First-principles data

diantimony tritelluride (C2/m, No. 12) | r²SCAN+rVV10 | magnetic moment per atom: 0.00 Bohr magnetons per atom
Ga1 Hf1 Rh1 (Pnma, No. 62) | r2SCAN | magnetic moment per atom: 0.00 Bohr magnetons per atom
Bi4Ge3O12 (I-43d) | r2SCAN | magnetic moment per atom: 0.00 Bohr magnetons per atom
Au2 Bi1 In1 (Pm, No. 6) | r2SCAN | magnetic moment per atom: 0.00 Bohr magnetons per atom
PbPt2O4 (P-1) | r2SCAN | magnetic moment per atom: 0.00 Bohr magnetons per atom
Ag2 Cu1 P1 Te4 (I-4, No. 82) | r²SCAN+rVV10 | magnetic moment per atom: 0.00 Bohr magnetons per atom
C3 V4 (Cmmm, No. 65) | r2SCAN | magnetic moment per atom: 0.00 Bohr magnetons per atom
L11 PdPt | r²SCAN+rVV10 (remark: the magnetic order is undecided) | magnetic moment per atom: 0.33 Bohr magnetons per atom